Cs2NaGeSb2 (Ibam) was studied in r²SCAN+rVV10, where its plasma frequency equals 1.73 eV, its rms Fermi velocity equals 4.04 ×10⁵ m/s, its resistivity times mean free path equals 68.5 ×10⁻¹⁶ Ω m², its lowest plasma frequency equals 0.31 eV, its highest plasma frequency equals 2.67 eV and its resistivity times mean free path along best axis equals 30.3 ×10⁻¹⁶ Ω m². Within r2SCAN, cubic TiRuRhZn (F-43m) is found to have a plasma frequency of 4.87 eV, a rms Fermi velocity of 4.24 ×10⁵ m/s and a resistivity times mean free path of 9.63 ×10⁻¹⁶ Ω m². orthorhombic Ru3PtGa4 (Pmmm) was studied in r2SCAN, where its plasma frequency equals 5.19 eV, its rms Fermi velocity equals 6.72 ×10⁵ m/s, its resistivity times mean free path equals 13.2 ×10⁻¹⁶ Ω m², its lowest plasma frequency equals 4.61 eV, its highest plasma frequency equals 5.58 eV and its resistivity times mean free path along best axis equals 11.8 ×10⁻¹⁶ Ω m². Within r2SCAN, orthorhombic Zr3NiSi2 (Pnma) is found to have a plasma frequency of 2.27 eV, a rms Fermi velocity of 2.39 ×10⁵ m/s, a resistivity times mean free path of 25.3 ×10⁻¹⁶ Ω m², a lowest plasma frequency of 1.75 eV, a highest plasma frequency of 2.77 eV and a resistivity times mean free path along best axis of 18.2 ×10⁻¹⁶ Ω m². Ti4Cr3Mn5 (Amm2) was studied in r2SCAN, where its plasma frequency equals 1.50 eV, its rms Fermi velocity equals 1.38 ×10⁵ m/s, its resistivity times mean free path equals 32.5 ×10⁻¹⁶ Ω m², its lowest plasma frequency equals 1.19 eV, its highest plasma frequency equals 1.77 eV and its resistivity times mean free path along best axis equals 24.8 ×10⁻¹⁶ Ω m². tetragonal Pd9AuAl2 (P4/mmm) was studied in r2SCAN, where its plasma frequency equals 3.91 eV, its rms Fermi velocity equals 3.37 ×10⁵ m/s, its resistivity times mean free path equals 13.1 ×10⁻¹⁶ Ω m², its lowest plasma frequency equals 3.59 eV, its highest plasma frequency equals 4.06 eV and its resistivity times mean free path along best axis equals 12.6 ×10⁻¹⁶ Ω m². Within r2SCAN, cubic Ti3Ni20B6 (Fm-3m) is found to have a plasma frequency of 2.51 eV, a rms Fermi velocity of 1.78 ×10⁵ m/s and a resistivity times mean free path of 15.3 ×10⁻¹⁶ Ω m². Within r2SCAN, monoclinic Nb2VW8 (C2/m) is found to have a plasma frequency of 6.25 eV, a rms Fermi velocity of 7.71 ×10⁵ m/s, a resistivity times mean free path of 10.4 ×10⁻¹⁶ Ω m², a lowest plasma frequency of 5.81 eV, a highest plasma frequency of 6.66 eV and a resistivity times mean free path along best axis of 9.17 ×10⁻¹⁶ Ω m². Within r2SCAN, trigonal PaCoP (P-3m1) is found to have a plasma frequency of 1.94 eV, a rms Fermi velocity of 1.92 ×10⁵ m/s, a resistivity times mean free path of 27.3 ×10⁻¹⁶ Ω m², a lowest plasma frequency of 1.77 eV, a highest plasma frequency of 2.24 eV and a resistivity times mean free path along best axis of 19.2 ×10⁻¹⁶ Ω m². orthorhombic YCu2In5 (Immm) was studied in r2SCAN, where its plasma frequency equals 4.89 eV, its rms Fermi velocity equals 8.59 ×10⁵ m/s, its resistivity times mean free path equals 18.5 ×10⁻¹⁶ Ω m², its lowest plasma frequency equals 4.16 eV, its highest plasma frequency equals 5.49 eV and its resistivity times mean free path along best axis equals 15.2 ×10⁻¹⁶ Ω m². Within r2SCAN, NiCu3 (Cmmm) is found to have a plasma frequency of 7.08 eV, a rms Fermi velocity of 6.94 ×10⁵ m/s, a resistivity times mean free path of 7.33 ×10⁻¹⁶ Ω m², a lowest plasma frequency of 6.49 eV, a highest plasma frequency of 7.35 eV and a resistivity times mean free path along best axis of 6.55 ×10⁻¹⁶ Ω m². Within r2SCAN, tetragonal Sc2NiZnC (P4/mmm) is found to have a plasma frequency of 3.65 eV, a rms Fermi velocity of 3.72 ×10⁵ m/s, a resistivity times mean free path of 14.6 ×10⁻¹⁶ Ω m², a lowest plasma frequency of 3.42 eV, a highest plasma frequency of 4.07 eV and a resistivity times mean free path along best axis of 11.5 ×10⁻¹⁶ Ω m².